Simulation summary

HISS predicts that H_i in amorphous InGaZnO₄ generated with a cooling rate of 3 K/ps (168-atom model no. 6, EF = E_CBM, chemical potential from ½H₂) (remark: a learned potential made the glass; not checked against measurements) has a formation energy at the most stable site in charge state +1 of -0.92 eV, a formation energy E_f at the most favorable site for charge -1, with the -1 state restricted to the hydride of 0.43 eV and a minimum E_form over sites (q = -1, hydroxyl next to 2 trapped electrons) of -0.13 eV.